Computed values

tetragonal SrGa2Al6 in No. 123; DFT-HSE06; electronic DOS in a window of about ±0.4 eV centered on the Fermi energy 0.352 states/eV per atom